DFT results

When La3Cu in #62 is calculated with r²SCAN, the length of lattice vector a is 7.146 Å, the unit cell dimension b is 10.48 Å, the c-axis length is 6.722 Å, the D_calc is 6.334 g/cm^3, the mean nearest-neighbor separation is 2.984 Å and the minimum first-shell coordination distance d_min of Cu is 2.971 Å. When LiZrPtGa in #216 is calculated with PBEsol, the static relative permittivity is 24.9. When Ti3Pd2PtGe2Si in #38 is calculated with PBEsol, the formation energy per atom is -0.84 eV/atom. We ran EAM (force field) on TiCu3 in #221 and found that its VRH shear modulus G is 19.65 GPa, its aggregate Young's modulus Y (VRH) is 54.14 GPa, its C11 is 78.04 GPa, its C12 is 71.58 GPa, its C44 is 51.06 GPa and its Hill-averaged Poisson ratio is 0.378.